DFT results

We ran DD-RSH-CAM on a neutral cesium vacancy in orthorhombic AsAuCs2 (Cmcm) (32 atoms per supercell) and found that its calculated widest gap near the Fermi level is 1.252 eV and its largest spin moment on one atom is 0.112 μB.
When hexagonal B6HfNbSc (P-6m2) is calculated with WC, the density of states within about 0.4 eV of the Fermi level is 0.116 states/eV per atom.
We ran WC on the tetragonal Au3Ca2Sr(101) surface (P4/mmm) (film thickness 6.9 Å) and found that its density of states within about 0.2 eV of the Fermi level is 0.482 states/eV per atom.
We ran PBEsol on a neutral hafnium vacancy in trigonal HfN3Sc2 (P-3m1) (24 atoms per supercell) and found that its density of states within about 0.4 eV of the Fermi level is 0.115 states/eV per atom.
We ran HSEsol on Ta substituting for Mg in MgB4 (Pnma) (1 in 8) (remark: doubtful: the moment doesn't fit the electron count, so bands are partly filled on this k-mesh) and found that its calculated gap between filled and empty levels is 0.000 eV, its net spin moment of the cell is 0.750 μB and its largest spin moment on one atom is 0.333 μB.
We ran PBEsol+DMFT on a substitutional mercury impurity at the gallium site in tetragonal Al2Co3Ga (P4/mmm) (on 1 of 4 sublattice sites) and found that its largest lasting moment of a d shell in the paramagnet is 0.166 μB and its largest instantaneous moment of a d shell is 1.347 μB.
We ran PBEsol on the monoclinic PbSSeSn(010) surface (Cm) (film thickness 4.2 Å) and found that its electron affinity is 3.96 eV.
We ran PET-MAD-S 1.6 (machine-learned potential) on monoclinic Bi7PbRu4 (Cm) and found that its elastic Debye temperature is 250.2 K.